Relaxed structures from a DFT study of the etch step (*N)2(*NH)Si(SH) + HF(g) + H2O(g) → (*N)2SiF(SH) + *NH2 + H2O(g) (HF breaking the Si-N back bond (to *NH), with H2O as the proton's relay) on β-Si3N4(0001) with 6.0 NH2 and 6.0 NH per nm²

They can include metastable forms, forms that only their symmetry keeps from distorting, and reference structures, such as a clean host or a free molecule. Many lattices were held, and may come from another functional. Learned potentials proposed many of the starting structures, and made any amorphous part.

A slab (1 F, 45 H, 68 N, 1 S and 45 Si atoms), relaxed in r2SCAN+rVV10 with the first 60 atoms held:
160
Lattice="13.1581 0 0 -6.5791 11.3953 0 0 0 25" pbc="T T F"
H 10.907 0.976 6
H 6.859 1.361 6
H 1.971 1.461 6
H 4.328 4.775 6
H 0.28 5.159 6
H 8.55 5.26 6
H -2.251 8.573 6
H 6.859 8.958 6
H 1.971 9.058 6
H 4.546 1.866 6.36
H -0.657 2.727 6.36
H 9.269 3.005 6.359
H -2.033 5.664 6.36
H 5.922 6.525 6.36
H 2.689 6.803 6.359
H 4.546 9.463 6.36
H -0.657 10.323 6.36
H -3.89 10.602 6.359
N 8.772 0 7.197
Si 10.487 0.212 7.197
Si 7.731 1.379 7.197
Si 1.52 2.207 7.197
N -0.203 2.392 7.197
N 4.609 2.426 7.197
N 8.752 2.779 7.197
N 2.193 3.798 7.197
Si 3.908 4.011 7.197
Si 1.152 5.177 7.197
Si 8.099 6.006 7.197
N -1.97 6.225 7.197
N 6.376 6.191 7.197
N 2.173 6.577 7.197
N -4.386 7.597 7.197
Si -2.672 7.809 7.197
Si 7.731 8.975 7.197
Si 1.52 9.804 7.197
N -0.203 9.989 7.197
N 4.609 10.023 7.197
N -4.406 10.375 7.197
N 4.386 0 8.649
N 10.985 1.02 8.649
N 1.97 1.372 8.649
N 6.783 1.406 8.649
Si 5.059 1.591 8.649
Si -1.152 2.42 8.649
Si 9.251 3.586 8.649
N -2.193 3.799 8.649
N 4.406 4.818 8.649
N 0.203 5.205 8.649
N 8.549 5.171 8.649
Si -1.52 5.389 8.649
Si 5.427 6.218 8.649
Si 2.672 7.384 8.649
N 4.386 7.597 8.649
N -2.173 8.617 8.649
N 1.97 8.969 8.649
N 6.782 9.003 8.649
Si 5.059 9.188 8.649
Si -1.152 10.017 8.649
Si -3.908 11.183 8.649
N 8.758 0.003 10.139
Si 10.483 0.203 10.1
Si 7.725 1.395 10.104
N -0.214 2.368 10.11
N 4.605 2.411 10.083
N 8.745 2.79 10.089
N 2.203 3.791 10.142
Si 3.912 4.004 10.092
Si 1.16 5.173 10.101
Si 8.09 6.013 10.097
N -1.959 6.213 10.088
N 6.371 6.217 10.078
N 2.182 6.584 10.093
N -4.381 7.6 10.132
Si -2.661 7.791 10.099
Si 7.734 8.982 10.096
Si 1.508 9.801 10.101
N -0.214 9.977 10.092
N 4.612 10.014 10.092
N -4.417 10.39 10.081
Si 1.527 2.186 10.191
Si 5.037 1.531 11.497
Si -1.211 2.431 11.536
Si 9.228 3.609 11.541
N 4.474 4.815 11.524
N 0.214 5.19 11.548
N 8.507 5.17 11.549
Si -1.499 5.387 11.546
Si 5.44 6.248 11.536
N 6.785 8.997 11.546
Si -1.158 9.961 11.546
Si -3.908 11.167 11.539
N 10.964 1.005 11.558
N 6.76 1.447 11.565
N 10.932 3.822 11.59
Si 2.657 7.391 11.558
N -2.149 8.56 11.556
N 1.949 8.971 11.558
Si 5.068 9.194 11.555
N -2.183 11.344 11.61
N 2.054 1.378 11.67
N 4.377 7.608 11.65
N 4.334 2.355 12.885
N 8.738 2.729 12.926
N -1.99 6.236 12.942
N 6.435 6.258 12.919
N 2.161 6.494 12.925
N -0.164 9.989 12.934
N 4.556 10.069 12.937
N -4.335 10.196 12.854
Si 10.446 0.24 13.026
Si 7.71 1.372 13.016
N -0.316 2.52 12.954
Si 3.96 4.133 13
Si 1.152 5.094 13.009
Si 8.12 5.985 13.023
Si -2.67 7.8 13.028
Si 7.738 8.905 12.993
Si 1.526 9.795 13.022
N 2.281 3.827 13.124
N 8.788 7.556 13.192
N 2.155 11.393 13.176
H 0.034 1.675 13.365
Si 2.464 2.13 13.353
H 9.501 2.672 13.605
H -2.372 5.599 13.639
H 6.112 6.951 13.598
H 4.153 9.431 13.624
H -3.711 10.305 13.647
H 4.881 2.04 13.696
H -0.592 3.183 13.669
H 2.873 6.514 13.653
H -0.624 10.486 13.689
H 0.677 0.063 14.043
N 6.679 1.476 14.412
N 4.551 4.858 14.419
N 0.188 5.033 14.434
N 8.654 5.146 14.429
N -2.214 8.676 14.448
N 6.73 8.867 14.398
N 2.087 8.97 14.428
N 10.803 1.11 14.474
H 5.499 5.198 14.461
H 6.04 9.599 14.501
H 8.395 4.182 14.572
H -0.424 5.806 14.648
H 1.775 8.022 14.586
H -1.232 8.721 14.679
S 1.432 0.856 14.821
H 11.745 1.343 14.755
H 6.551 2.393 14.824
F 3.241 2.441 14.976
H 6.816 0.802 15.152
H 10.268 0.788 15.271
H 4.235 4.382 15.255
H 0.656 4.669 15.254
H 8.635 5.68 15.287
H -2.768 8.465 15.268
H 7.236 8.731 15.265
H 2.112 9.507 15.283

A slab (1 F, 45 H, 68 N, 1 S and 45 Si atoms), relaxed in r2SCAN+rVV10 with the first 60 atoms held:
160
Lattice="13.1581 0 0 -6.5791 11.3953 0 0 0 25" pbc="T T F"
H 10.907 0.976 6
H 6.859 1.361 6
H 1.971 1.461 6
H 4.328 4.775 6
H 0.28 5.159 6
H 8.55 5.26 6
H -2.251 8.573 6
H 6.859 8.958 6
H 1.971 9.058 6
H 4.546 1.866 6.36
H -0.657 2.727 6.36
H 9.269 3.005 6.359
H -2.033 5.664 6.36
H 5.922 6.525 6.36
H 2.689 6.803 6.359
H 4.546 9.463 6.36
H -0.657 10.323 6.36
H -3.89 10.602 6.359
N 8.772 0 7.197
Si 10.487 0.212 7.197
Si 7.731 1.379 7.197
Si 1.52 2.207 7.197
N -0.203 2.392 7.197
N 4.609 2.426 7.197
N 8.752 2.779 7.197
N 2.193 3.798 7.197
Si 3.908 4.011 7.197
Si 1.152 5.177 7.197
Si 8.099 6.006 7.197
N -1.97 6.225 7.197
N 6.376 6.191 7.197
N 2.173 6.577 7.197
N -4.386 7.597 7.197
Si -2.672 7.809 7.197
Si 7.731 8.975 7.197
Si 1.52 9.804 7.197
N -0.203 9.989 7.197
N 4.609 10.023 7.197
N -4.406 10.375 7.197
N 4.386 0 8.649
N 10.985 1.02 8.649
N 1.97 1.372 8.649
N 6.783 1.406 8.649
Si 5.059 1.591 8.649
Si -1.152 2.42 8.649
Si 9.251 3.586 8.649
N -2.193 3.799 8.649
N 4.406 4.818 8.649
N 0.203 5.205 8.649
N 8.549 5.171 8.649
Si -1.52 5.389 8.649
Si 5.427 6.218 8.649
Si 2.672 7.384 8.649
N 4.386 7.597 8.649
N -2.173 8.617 8.649
N 1.97 8.969 8.649
N 6.782 9.003 8.649
Si 5.059 9.188 8.649
Si -1.152 10.017 8.649
Si -3.908 11.183 8.649
Si 10.483 0.199 10.098
Si 7.732 1.39 10.099
N -0.213 2.369 10.109
N 4.614 2.42 10.079
N 8.738 2.793 10.085
Si 3.915 4.01 10.096
Si 1.157 5.174 10.109
Si 8.083 6.017 10.094
N -1.936 6.233 10.086
N 6.364 6.217 10.081
N 2.179 6.581 10.091
N -4.382 7.598 10.118
Si -2.663 7.8 10.102
Si 7.731 8.975 10.098
Si 1.506 9.792 10.106
N -0.215 9.976 10.094
N 4.61 10.012 10.091
N -4.409 10.38 10.088
N 2.18 11.39 10.138
Si 1.526 2.19 10.182
N 2.204 3.791 10.164
N 10.961 1.012 11.548
Si 5.061 1.546 11.489
Si -1.247 2.459 11.512
Si 9.216 3.633 11.528
N 10.908 3.855 11.535
N 4.444 4.837 11.529
Si -1.492 5.403 11.545
Si 5.434 6.255 11.541
N 6.785 8.991 11.545
Si -3.895 11.149 11.542
N 2.084 1.373 11.645
N 6.78 1.444 11.566
N 0.226 5.17 11.566
N 8.486 5.184 11.55
Si 2.656 7.37 11.565
N -2.178 8.588 11.56
N 1.94 8.952 11.565
Si 5.071 9.194 11.553
Si -1.159 9.968 11.55
N -2.173 11.361 11.61
N 4.371 7.612 11.653
N 4.405 2.424 12.852
N -0.422 2.638 12.944
N 8.763 2.742 12.916
N -1.987 6.261 12.931
N 6.42 6.254 12.932
N 2.189 6.414 12.911
N -0.156 10.012 12.933
N 4.571 10.073 12.93
N -4.404 10.288 12.911
Si 10.468 0.239 13.021
Si 7.75 1.378 13.003
Si 3.958 4.136 13.007
Si 1.154 5.023 13.043
Si 8.113 6.017 13.021
Si -2.685 7.816 13.047
Si 7.72 8.952 13.014
Si 1.534 9.795 13.022
N 8.768 7.595 13.154
N 2.176 11.389 13.176
Si 2.474 2.002 13.285
N 2.305 3.735 13.28
H -0.001 1.841 13.378
H 9.523 2.703 13.596
H -0.773 3.288 13.633
H 6.088 6.944 13.608
H 4.217 9.438 13.645
H 4.967 2.131 13.653
H -2.33 5.63 13.653
H 2.875 6.492 13.66
H -0.604 10.523 13.686
H -4.002 10.647 13.778
F 1.228 1.354 14.195
N 6.773 1.499 14.441
N 4.555 4.826 14.441
N 8.668 5.198 14.424
N 2.077 8.944 14.419
N 6.733 8.901 14.43
N 10.83 1.097 14.478
N 0.189 5.075 14.467
H 5.502 5.166 14.516
N -2.169 8.49 14.538
H 8.443 4.236 14.615
H -0.383 5.886 14.649
H 1.74 8.001 14.562
H -1.174 8.658 14.619
H 6.142 9.705 14.599
H 11.777 1.327 14.737
H 6.675 2.433 14.826
H 4.767 0.921 14.921
H -2.672 9.276 14.931
S 3.439 0.932 15.133
H 7.036 0.873 15.192
H 10.327 0.736 15.28
H 4.166 4.467 15.302
H 0.616 4.705 15.304
H 8.808 5.753 15.256
H 7.25 8.661 15.266
H 2.086 9.464 15.286

A slab (1 F, 47 H, 68 N, 1 O, 1 S and 45 Si atoms), relaxed in r2SCAN+rVV10 with the first 60 atoms held:
163
Lattice="13.1581 0 0 -6.5791 11.3953 0 0 0 25" pbc="T T F"
H 10.907 0.976 6
H 6.859 1.361 6
H 1.971 1.461 6
H 4.328 4.775 6
H 0.28 5.159 6
H 8.55 5.26 6
H -2.251 8.573 6
H 6.859 8.958 6
H 1.971 9.058 6
H 4.546 1.866 6.36
H -0.657 2.727 6.36
H 9.269 3.005 6.359
H -2.033 5.664 6.36
H 5.922 6.525 6.36
H 2.689 6.803 6.359
H 4.546 9.463 6.36
H -0.657 10.323 6.36
H -3.89 10.602 6.359
N 8.772 0 7.197
Si 10.487 0.212 7.197
Si 7.731 1.379 7.197
Si 1.52 2.207 7.197
N -0.203 2.392 7.197
N 4.609 2.426 7.197
N 8.752 2.779 7.197
N 2.193 3.798 7.197
Si 3.908 4.011 7.197
Si 1.152 5.177 7.197
Si 8.099 6.006 7.197
N -1.97 6.225 7.197
N 6.376 6.191 7.197
N 2.173 6.577 7.197
N -4.386 7.597 7.197
Si -2.672 7.809 7.197
Si 7.731 8.975 7.197
Si 1.52 9.804 7.197
N -0.203 9.989 7.197
N 4.609 10.023 7.197
N -4.406 10.375 7.197
N 4.386 0 8.649
N 10.985 1.02 8.649
N 1.97 1.372 8.649
N 6.783 1.406 8.649
Si 5.059 1.591 8.649
Si -1.152 2.42 8.649
Si 9.251 3.586 8.649
N -2.193 3.799 8.649
N 4.406 4.818 8.649
N 0.203 5.205 8.649
N 8.549 5.171 8.649
Si -1.52 5.389 8.649
Si 5.427 6.218 8.649
Si 2.672 7.384 8.649
N 4.386 7.597 8.649
N -2.173 8.617 8.649
N 1.97 8.969 8.649
N 6.782 9.003 8.649
Si 5.059 9.188 8.649
Si -1.152 10.017 8.649
Si -3.908 11.183 8.649
Si 10.49 0.197 10.088
Si 7.738 1.388 10.101
Si 1.508 2.207 10.102
N -0.218 2.39 10.095
N 4.611 2.411 10.094
N 8.763 2.789 10.098
N 2.191 3.796 10.127
Si 3.912 3.999 10.1
Si 1.159 5.189 10.101
Si 8.087 6.007 10.106
N -1.961 6.214 10.092
N 6.36 6.188 10.095
N 2.18 6.591 10.096
N -4.386 7.599 10.126
Si -2.666 7.799 10.101
Si 7.738 8.987 10.101
Si 1.504 9.802 10.103
N -0.22 9.987 10.095
N 4.619 10.01 10.096
N -4.405 10.394 10.094
N 2.196 11.393 10.124
N 10.994 1.007 11.547
N 6.791 1.397 11.544
Si -1.169 2.424 11.544
N 1.94 1.372 11.57
Si 5.076 1.583 11.551
Si 9.239 3.605 11.562
N -2.196 3.805 11.643
N 4.401 4.804 11.551
N 0.215 5.217 11.553
N 8.537 5.181 11.559
Si -1.504 5.394 11.555
Si 5.417 6.199 11.558
Si 2.664 7.401 11.559
N 4.385 7.592 11.65
N -2.17 8.6 11.554
N 1.952 8.975 11.558
N 6.793 9.013 11.554
Si 5.077 9.173 11.552
Si -1.165 10.003 11.558
Si -3.914 11.192 11.56
N -2.198 11.394 11.646
Si 10.434 0.194 12.948
N 4.57 2.462 12.924
N 8.729 2.724 12.923
N 6.42 6.193 12.938
N -2.003 6.257 12.939
N 2.159 6.542 12.948
N -0.166 10.005 12.943
N 4.557 10.041 12.938
N -4.409 10.309 12.933
Si 7.702 1.369 13.023
Si 1.52 2.235 13.011
N -0.183 2.426 12.951
Si 3.9 4.028 13.018
Si 1.138 5.177 13.022
Si 8.115 5.993 13.039
Si -2.683 7.824 13.019
Si 7.723 8.942 13.016
Si 1.525 9.798 13.027
N 8.76 0.002 13.148
N 2.189 3.809 13.152
N 8.773 7.588 13.17
H -0.474 3.171 13.594
H -2.424 5.621 13.618
H 2.905 6.509 13.644
H 6.068 6.842 13.642
H 4.091 9.408 13.595
H -3.653 10.264 13.619
H -0.502 10.685 13.628
H 4.325 1.839 13.689
H 9.221 2.915 13.797
H 12.031 1.298 14.292
N 6.72 1.254 14.429
N 4.32 4.914 14.435
N 0.141 5.054 14.418
N -2.259 8.73 14.424
N 6.722 8.866 14.418
N 11.071 0.967 14.46
N 8.686 5.234 14.463
N 2.124 9.036 14.45
H 5.302 5.088 14.605
H -0.531 5.782 14.611
H -1.285 8.945 14.584
H 6.017 9.573 14.556
H 1.571 0.16 14.673
H 6.155 2.057 14.67
H 1.81 8.103 14.675
H 8.521 4.295 14.795
S 2.02 1.4 14.935
H 10.454 1.786 14.911
H 11.068 0.259 15.195
H 7.242 0.93 15.241
H 8.908 5.849 15.232
H 3.853 4.598 15.276
H 0.59 4.713 15.257
H -2.724 8.45 15.277
H 7.185 8.615 15.281
H 2.122 9.651 15.26
F 9.581 2.592 15.587
H 9.119 1.227 16.262
O 8.924 0.278 16.504
H 8.824 0.279 17.459

A slab (44 H, 68 N, 1 S and 45 Si atoms), relaxed in r2SCAN+rVV10 with the first 60 atoms held:
158
Lattice="13.1581 0 0 -6.5791 11.3953 0 0 0 25" pbc="T T F"
H 10.907 0.976 6
H 6.859 1.361 6
H 1.971 1.461 6
H 4.328 4.775 6
H 0.28 5.159 6
H 8.55 5.26 6
H -2.251 8.573 6
H 6.859 8.958 6
H 1.971 9.058 6
H 4.546 1.866 6.36
H -0.657 2.727 6.36
H 9.269 3.005 6.359
H -2.033 5.664 6.36
H 5.922 6.525 6.36
H 2.689 6.803 6.359
H 4.546 9.463 6.36
H -0.657 10.323 6.36
H -3.89 10.602 6.359
N 8.772 0 7.197
Si 10.487 0.212 7.197
Si 7.731 1.379 7.197
Si 1.52 2.207 7.197
N -0.203 2.392 7.197
N 4.609 2.426 7.197
N 8.752 2.779 7.197
N 2.193 3.798 7.197
Si 3.908 4.011 7.197
Si 1.152 5.177 7.197
Si 8.099 6.006 7.197
N -1.97 6.225 7.197
N 6.376 6.191 7.197
N 2.173 6.577 7.197
N -4.386 7.597 7.197
Si -2.672 7.809 7.197
Si 7.731 8.975 7.197
Si 1.52 9.804 7.197
N -0.203 9.989 7.197
N 4.609 10.023 7.197
N -4.406 10.375 7.197
N 4.386 0 8.649
N 10.985 1.02 8.649
N 1.97 1.372 8.649
N 6.783 1.406 8.649
Si 5.059 1.591 8.649
Si -1.152 2.42 8.649
Si 9.251 3.586 8.649
N -2.193 3.799 8.649
N 4.406 4.818 8.649
N 0.203 5.205 8.649
N 8.549 5.171 8.649
Si -1.52 5.389 8.649
Si 5.427 6.218 8.649
Si 2.672 7.384 8.649
N 4.386 7.597 8.649
N -2.173 8.617 8.649
N 1.97 8.969 8.649
N 6.782 9.003 8.649
Si 5.059 9.188 8.649
Si -1.152 10.017 8.649
Si -3.908 11.183 8.649
Si 10.492 0.198 10.101
Si 7.739 1.389 10.1
Si 1.507 2.209 10.102
N -0.218 2.389 10.094
N 4.616 2.413 10.095
N 8.759 2.792 10.093
N 2.192 3.798 10.129
Si 3.913 4 10.101
Si 1.159 5.19 10.102
Si 8.086 6.008 10.102
N -1.962 6.211 10.094
N 6.361 6.191 10.094
N 2.181 6.591 10.094
N -4.385 7.598 10.13
Si -2.664 7.797 10.102
Si 7.738 8.987 10.102
Si 1.505 9.804 10.101
N -0.219 9.988 10.094
N 4.618 10.009 10.094
N -4.401 10.392 10.094
N 2.193 11.394 10.128
Si -1.172 2.407 11.549
N 4.387 0 11.647
N 10.986 1.001 11.554
N 1.953 1.376 11.566
N 6.797 1.417 11.554
Si 5.079 1.586 11.553
Si 9.244 3.603 11.553
N 10.963 3.799 11.642
N 4.41 4.803 11.553
N 0.215 5.219 11.554
N 8.531 5.175 11.555
Si -1.504 5.386 11.556
Si 5.417 6.207 11.556
Si 2.667 7.401 11.556
N 4.386 7.596 11.648
N -2.167 8.598 11.556
N 1.953 8.974 11.555
N 6.795 9.014 11.555
Si 5.075 9.183 11.556
Si -1.163 10.003 11.556
Si -3.91 11.195 11.557
N -0.169 2.416 12.931
N 4.571 2.46 12.93
N 8.754 2.727 12.935
N 6.42 6.213 12.939
N -2.013 6.25 12.937
N 2.168 6.528 12.939
N -0.156 10.018 12.936
N 4.565 10.05 12.936
N -4.4 10.312 12.93
Si 10.479 0.227 13.022
Si 7.726 1.364 13.017
Si 1.518 2.233 13.007
Si 3.901 4.03 13.016
Si 1.139 5.168 13.02
Si 8.116 6.004 13.02
Si -2.681 7.821 13.02
Si 7.724 8.954 13.017
Si 1.538 9.807 13.019
N 8.773 0.001 13.182
N 2.196 3.806 13.157
N 8.772 7.593 13.183
H 9.513 2.683 13.617
H -0.517 3.07 13.633
H -2.427 5.617 13.623
H 2.923 6.483 13.625
H 6.079 6.889 13.624
H 4.15 9.417 13.621
H -3.652 10.277 13.623
H -0.503 10.689 13.623
H 4.269 1.83 13.67
N 10.917 1.125 14.43
N 6.732 1.302 14.43
N 4.327 4.92 14.43
N 0.15 5.072 14.426
N 8.677 5.171 14.425
N -2.241 8.725 14.424
N 6.724 8.894 14.423
N 2.098 8.977 14.427
H 11.897 1.309 14.602
H 6.113 2.08 14.61
H 8.373 4.215 14.556
H 5.305 5.126 14.58
H -0.514 5.809 14.611
H 1.785 8.026 14.566
H -1.261 8.926 14.566
H 6.054 9.64 14.557
H 1.541 0.176 14.707
S 2.027 1.407 14.938
H 10.449 0.83 15.276
H 7.221 1.026 15.272
H 3.877 4.601 15.279
H 0.609 4.743 15.265
H 8.618 5.701 15.284
H -2.687 8.423 15.28
H 7.207 8.668 15.282
H 2.043 9.515 15.282

A slab (1 F, 47 H, 68 N, 1 O, 1 S and 45 Si atoms), relaxed in r2SCAN+rVV10 with the first 60 atoms held:
163
Lattice="13.1581 0 0 -6.5791 11.3953 0 0 0 25" pbc="T T F"
H 10.907 0.976 6
H 6.859 1.361 6
H 1.971 1.461 6
H 4.328 4.775 6
H 0.28 5.159 6
H 8.55 5.26 6
H -2.251 8.573 6
H 6.859 8.958 6
H 1.971 9.058 6
H 4.546 1.866 6.36
H -0.657 2.727 6.36
H 9.269 3.005 6.359
H -2.033 5.664 6.36
H 5.922 6.525 6.36
H 2.689 6.803 6.359
H 4.546 9.463 6.36
H -0.657 10.323 6.36
H -3.89 10.602 6.359
N 8.772 0 7.197
Si 10.487 0.212 7.197
Si 7.731 1.379 7.197
Si 1.52 2.207 7.197
N -0.203 2.392 7.197
N 4.609 2.426 7.197
N 8.752 2.779 7.197
N 2.193 3.798 7.197
Si 3.908 4.011 7.197
Si 1.152 5.177 7.197
Si 8.099 6.006 7.197
N -1.97 6.225 7.197
N 6.376 6.191 7.197
N 2.173 6.577 7.197
N -4.386 7.597 7.197
Si -2.672 7.809 7.197
Si 7.731 8.975 7.197
Si 1.52 9.804 7.197
N -0.203 9.989 7.197
N 4.609 10.023 7.197
N -4.406 10.375 7.197
N 4.386 0 8.649
N 10.985 1.02 8.649
N 1.97 1.372 8.649
N 6.783 1.406 8.649
Si 5.059 1.591 8.649
Si -1.152 2.42 8.649
Si 9.251 3.586 8.649
N -2.193 3.799 8.649
N 4.406 4.818 8.649
N 0.203 5.205 8.649
N 8.549 5.171 8.649
Si -1.52 5.389 8.649
Si 5.427 6.218 8.649
Si 2.672 7.384 8.649
N 4.386 7.597 8.649
N -2.173 8.617 8.649
N 1.97 8.969 8.649
N 6.782 9.003 8.649
Si 5.059 9.188 8.649
Si -1.152 10.017 8.649
Si -3.908 11.183 8.649
Si 10.49 0.197 10.089
Si 7.738 1.388 10.101
Si 1.508 2.21 10.098
N -0.218 2.392 10.095
N 4.612 2.412 10.094
N 8.762 2.79 10.099
N 2.191 3.798 10.129
Si 3.912 3.999 10.101
Si 1.158 5.191 10.101
Si 8.086 6.007 10.106
N -1.96 6.214 10.092
N 6.359 6.186 10.096
N 2.18 6.591 10.096
N -4.386 7.598 10.125
Si -2.666 7.799 10.102
Si 7.738 8.985 10.101
Si 1.504 9.802 10.104
N -0.22 9.988 10.095
N 4.619 10.01 10.095
N -4.403 10.392 10.094
N 2.196 11.392 10.124
N 10.995 1.008 11.547
N 6.792 1.398 11.545
Si -1.17 2.425 11.546
N 4.382 -0.001 11.645
N 1.943 1.372 11.56
Si 5.078 1.582 11.551
Si 9.237 3.607 11.564
N -2.197 3.807 11.644
N 4.399 4.801 11.556
N 0.215 5.215 11.555
N 8.537 5.184 11.561
Si -1.506 5.395 11.555
Si 5.417 6.199 11.56
Si 2.666 7.4 11.559
N 4.386 7.591 11.648
N -2.172 8.602 11.553
N 1.952 8.973 11.559
N 6.794 9.016 11.554
Si 5.079 9.173 11.552
Si -1.165 10.004 11.558
Si -3.913 11.191 11.558
Si 10.437 0.191 12.948
N 4.569 2.458 12.925
N 8.73 2.725 12.925
N 6.419 6.198 12.941
N -2.009 6.259 12.938
N 2.166 6.531 12.944
N -0.164 10.006 12.942
N 4.558 10.04 12.935
N -4.42 10.332 12.94
Si 7.704 1.369 13.024
Si 1.52 2.217 13.003
N -0.182 2.432 12.952
Si 3.898 4.022 13.021
Si 1.14 5.17 13.021
Si 8.115 6.002 13.038
Si -2.684 7.829 13.02
Si 7.72 8.958 13.021
Si 1.526 9.798 13.028
N 8.762 0.002 13.149
N 2.186 3.795 13.172
N -4.388 7.6 13.166
H -0.47 3.183 13.59
H -2.44 5.624 13.612
H 2.912 6.503 13.641
H 6.073 6.86 13.637
H 4.111 9.407 13.603
H -3.683 10.301 13.645
H -0.502 10.683 13.629
H 4.311 1.831 13.683
H 9.226 2.912 13.798
H 12.047 1.273 14.293
N 6.722 1.257 14.431
N 4.325 4.909 14.436
N 0.135 5.067 14.417
N -2.256 8.73 14.425
N 6.715 8.861 14.42
N 11.081 0.959 14.46
N 8.691 5.243 14.461
N 2.121 9.033 14.451
H 5.306 5.099 14.593
H -0.55 5.795 14.568
H -1.283 8.941 14.593
H 6.066 9.62 14.574
H 6.156 2.06 14.666
H 1.803 8.101 14.676
S 2.016 1.142 14.828
H 8.53 4.302 14.789
H 10.477 1.785 14.906
H 11.068 0.251 15.195
H 7.246 0.94 15.243
H 8.907 5.857 15.232
H 3.87 4.602 15.286
H 0.602 4.808 15.276
H -2.738 8.474 15.276
H 7.217 8.642 15.271
H 2.122 9.647 15.261
H 2.079 2.306 15.504
F 9.602 2.602 15.583
H 9.13 1.241 16.255
O 8.928 0.294 16.502
H 8.836 0.3 17.459

A slab (44 H, 68 N, 1 S and 45 Si atoms), relaxed in r2SCAN+rVV10 with the first 60 atoms held:
158
Lattice="13.1581 0 0 -6.5791 11.3953 0 0 0 25" pbc="T T F"
H 10.907 0.976 6
H 6.859 1.361 6
H 1.971 1.461 6
H 4.328 4.775 6
H 0.28 5.159 6
H 8.55 5.26 6
H -2.251 8.573 6
H 6.859 8.958 6
H 1.971 9.058 6
H 4.546 1.866 6.36
H -0.657 2.727 6.36
H 9.269 3.005 6.359
H -2.033 5.664 6.36
H 5.922 6.525 6.36
H 2.689 6.803 6.359
H 4.546 9.463 6.36
H -0.657 10.323 6.36
H -3.89 10.602 6.359
N 8.772 0 7.197
Si 10.487 0.212 7.197
Si 7.731 1.379 7.197
Si 1.52 2.207 7.197
N -0.203 2.392 7.197
N 4.609 2.426 7.197
N 8.752 2.779 7.197
N 2.193 3.798 7.197
Si 3.908 4.011 7.197
Si 1.152 5.177 7.197
Si 8.099 6.006 7.197
N -1.97 6.225 7.197
N 6.376 6.191 7.197
N 2.173 6.577 7.197
N -4.386 7.597 7.197
Si -2.672 7.809 7.197
Si 7.731 8.975 7.197
Si 1.52 9.804 7.197
N -0.203 9.989 7.197
N 4.609 10.023 7.197
N -4.406 10.375 7.197
N 4.386 0 8.649
N 10.985 1.02 8.649
N 1.97 1.372 8.649
N 6.783 1.406 8.649
Si 5.059 1.591 8.649
Si -1.152 2.42 8.649
Si 9.251 3.586 8.649
N -2.193 3.799 8.649
N 4.406 4.818 8.649
N 0.203 5.205 8.649
N 8.549 5.171 8.649
Si -1.52 5.389 8.649
Si 5.427 6.218 8.649
Si 2.672 7.384 8.649
N 4.386 7.597 8.649
N -2.173 8.617 8.649
N 1.97 8.969 8.649
N 6.782 9.003 8.649
Si 5.059 9.188 8.649
Si -1.152 10.017 8.649
Si -3.908 11.183 8.649
Si 10.493 0.199 10.101
Si 7.74 1.389 10.101
Si 1.506 2.21 10.099
N -0.219 2.39 10.094
N 4.617 2.413 10.095
N 8.758 2.793 10.094
N 2.192 3.799 10.132
Si 3.914 4 10.102
Si 1.158 5.191 10.102
Si 8.085 6.007 10.102
N -1.961 6.212 10.093
N 6.359 6.188 10.095
N 2.181 6.59 10.094
N -4.386 7.597 10.129
Si -2.665 7.798 10.102
Si 7.738 8.986 10.102
Si 1.506 9.804 10.102
N -0.219 9.988 10.094
N 4.618 10.01 10.094
N -4.399 10.39 10.094
N 2.193 11.394 10.129
N 4.389 0.001 11.646
N 10.987 1.002 11.554
N 1.955 1.374 11.557
N 6.798 1.418 11.555
Si 5.08 1.586 11.553
Si -1.171 2.409 11.55
Si 9.243 3.605 11.555
N 10.962 3.8 11.643
N 4.408 4.801 11.557
N 0.214 5.218 11.555
N 8.53 5.178 11.556
Si -1.506 5.387 11.556
Si 5.416 6.207 11.557
Si 2.668 7.4 11.556
N 4.386 7.596 11.646
N -2.169 8.601 11.555
N 1.952 8.972 11.556
N 6.796 9.016 11.555
Si 5.076 9.183 11.555
Si -1.161 10.004 11.556
Si -3.907 11.193 11.555
N -0.165 2.425 12.931
N 4.571 2.456 12.932
N 8.754 2.728 12.938
N 6.419 6.219 12.941
N -2.019 6.253 12.936
N 2.174 6.517 12.935
N -0.154 10.018 12.935
N 4.564 10.05 12.933
N -4.409 10.333 12.937
Si 10.481 0.226 13.021
Si 7.728 1.364 13.019
Si 1.519 2.214 13.001
Si 3.899 4.024 13.019
Si 1.14 5.16 13.019
Si 8.116 6.014 13.019
Si -2.683 7.827 13.02
Si 7.72 8.969 13.022
Si 1.54 9.807 13.019
N 8.775 0.001 13.183
N 2.192 3.791 13.178
N -4.388 7.605 13.179
H 9.512 2.686 13.621
H -0.512 3.081 13.631
H -2.44 5.621 13.618
H 2.928 6.477 13.623
H 6.084 6.905 13.619
H 4.17 9.417 13.629
H -3.673 10.303 13.643
H -0.502 10.686 13.623
H 4.255 1.823 13.664
N 10.927 1.122 14.43
N 6.732 1.301 14.431
N 4.332 4.92 14.428
N 0.142 5.084 14.424
N 8.68 5.183 14.424
N -2.24 8.727 14.423
N 6.716 8.893 14.427
N 2.097 8.973 14.426
H 11.914 1.277 14.59
H 6.107 2.076 14.604
H 8.373 4.23 14.561
H 5.31 5.142 14.561
H -0.531 5.826 14.565
H 1.78 8.023 14.565
H -1.261 8.929 14.573
H 6.094 9.68 14.566
S 2.033 1.15 14.834
H 10.476 0.799 15.276
H 7.225 1.036 15.274
H 3.898 4.608 15.287
H 0.622 4.845 15.281
H 8.625 5.718 15.281
H -2.703 8.452 15.278
H 7.239 8.708 15.274
H 2.048 9.511 15.282
H 2.119 2.321 15.496
